Simulation summary

ordered Rb₀.₅Cs₀.₅O₃ (Cmmm, No. 65) | HSE03 (remark: without LO-TO splitting) | highest-frequency Γ mode without LO–TO splitting: 1409 cm^-1